DFT results

[r2SCAN meta-GGA] MnCuS2 (P-4m2): imaginary part of the interband dielectric function at 3 eV = 5.8, imaginary part of the interband dielectric function at 5 eV = 2.1
[r²SCAN+U] TiFeMgO4 (P4_1): EFG tensor eigenvalue Vzz for Ti = -0.45 ×10²¹ V/m², EFG asymmetry (Ti) = 0.99, magnitude of e²qQ/h at the Ti site = 2.69 MHz, highest nuclear quadrupole resonance frequency of titanium = 0.515 MHz
[r2SCAN meta-GGA] CuMnS4 (P21/c) (remark: metallic, and in good metals electrons carry most of the heat): B/G = 1.91, longitudinal wave velocity = 5.65 km/s, transverse sound velocity = 3.14 km/s, average sound velocity = 3.50 km/s, Debye temperature = 404 K, amorphous limit of the lattice thermal conductivity = 1.0 W m-1 K-1
[r2SCAN meta-GGA] Ba3InGaSi2 (Imm2): imaginary part of the interband dielectric function at 0.5 eV = 7.0, imaginary part of the interband dielectric function at 0.75 eV = 7.1, imaginary part of the interband dielectric function at 1 eV = 12, imaginary part of the interband dielectric function at 1.25 eV = 12, imaginary part of the interband dielectric function at 1.5 eV = 11, imaginary part of the interband dielectric function at 2 eV = 14
[r2SCAN meta-GGA] Ga2Cu5S7 (C2): average Bader volume of Cu = 13.0 Å³, average Bader volume of Ga = 12.5 Å³, average Bader volume of S = 23.2 Å³
[r²SCAN+U] CrFeO3 (R-3): Fe atomic magnetic moment μ(Fe) = 3.90 μB, Cr atomic magnetic moment μ(Cr) = -2.34 μB, O atomic magnetic moment μ(O) = 0.18 μB
[r2SCAN meta-GGA] In3La2Si2 (C2/m): average Bader volume of La = 23.6 Å³, average Bader volume of In = 26.2 Å³, average Bader volume of Si = 24.1 Å³
[r2SCAN meta-GGA] CdPt2Si (Pmmn): average volume per atom = 17.5 Å^3/atom
[r²SCAN shifted to the HSE06 gap] Co2MnSe4 (Fd-3m): n(0) = 3.47, optical permittivity ε_opt = 12.1, n at 589 nm = 4.81, lowest photon energy with direct absorption coefficient α_dir ≥ 1 μm⁻¹ = 1.95 eV, calculated E_onset − Eg = 0.66 eV, lowest photon energy with direct absorption coefficient α_dir ≥ 10 μm⁻¹ = 2.04 eV
[r2SCAN meta-GGA] AgCd2P2O8 (P-1): average Bader volume of Ag = 17.7 Å³, average Bader volume of Cd = 15.6 Å³, average Bader volume of P = 2.8 Å³, average Bader volume of O = 14.8 Å³
[r2SCAN meta-GGA] InY5Si2 (I4/mcm): elastic stiffness C11 = 120 GPa, elastic stiffness C12 = 12.6 GPa, elastic stiffness C13 = 45.0 GPa, elastic stiffness C33 = 99.9 GPa, elastic stiffness C44 = 50.3 GPa, elastic stiffness C66 = 37.6 GPa
[r2SCAN meta-GGA] Pb2Cs2Si2O7 (P-3m1): EFG tensor eigenvalue Vzz for Cs = 4.50 ×10²¹ V/m², EFG asymmetry (Cs) = 0.00, magnitude of e²qQ/h at the Cs site = 0.373 MHz, highest nuclear quadrupole resonance frequency of cesium = 0.080 MHz, EFG tensor eigenvalue Vzz for Pb = -30.1 ×10²¹ V/m², EFG asymmetry (Pb) = 0.00